First-principles data

Compound  Symmetry  Case  Functional  Remark  Result
MgCd2S2Se  Imm2  (100) surface, 4.1 Å film  DFT (PBEsol)  -  electron affinity 3.72 eV
Pb3Sn2SeTe4  I4/mmm  (110) surface, 6.3 Å film  r²SCAN+rVV10  -  ionization energy 4.18 eV
Sr2MgRhO6  I4/m  -  DFT (PBEsol)  not the ground state  magnetic moment 0.22 μB per atom
Pt3AuZn4  P4/mmm  Ni at the Pt position (NiPt) (site 2 of 2), 1 in 12  PBEsol+DMFT  -  largest lasting moment of a d shell in the paramagnet 0.062 μB; largest instantaneous moment of a d shell 0.913 μB
Hf3Zr2C2N3  C2/m  -  r2SCAN meta-GGA  -  density of states within about 0.4 eV of the Fermi level 0.215 states/eV per atom
Ag2CdGeSeTe3  Cm  -  DFT (PBEsol)  without LO-TO splitting  highest zone-center phonon 238 cm⁻¹
HfZrTi2Si8  Pm  neutral vacancy on the Ti sublattice (VTi) (site 2 of 2), 24-atom cell, from the pure elements  DFT (PBEsol)  -  formation energy 3.23 eV
Mg6YAg4  P-6m2  -  TPSS  -  density of states within about 0.4 eV of the Fermi level 0.438 states/eV per atom
Mg3Pb5S7Se  Cm  -  optPBE-vdW  -  calculated gap between filled and empty levels 0.187 eV
MgHgSeTe  Pmm2  neutral vacancy on the Mg sublattice (VMg), 32-atom cell, from the pure elements  DFT-LDA  doubtful: it includes the strain energy of another functional's geometry  formation energy 3.86 eV
AcOCl  P4/nmm  neutral vacancy on the Cl sublattice (VCl), 24-atom cell  DFT (PBEsol)  -  calculated widest gap near the Fermi level 3.142 eV; calculated gap between filled and empty levels 0.522 eV
Nb4Sn3  I4/mmm  -  PET-OMat-S (machine-learned potential)  without LO-TO splitting  highest zone-center phonon 211 cm⁻¹
Zr4CuC2N  R-3m  (11-20) surface, 4.9 Å film  HISS  -  work function 2.99 eV
GaAl5As5Sb  P3m1  neutral Al on the Ga site (AlGa), 48-atom cell, from the pure elements  DFT (PBEsol)  -  formation energy -0.20 eV
Ti5Ge3  P6_3/mcm  Al at the Ge position (AlGe), 1 in 12  MS0  -  density of states within about 0.4 eV of the Fermi level 0.632 states/eV per atom
CsNa2TaSeS3  Cm  -  MACE-MPA-0 (machine-learned potential)  -  volume 31.7 Å³ per atom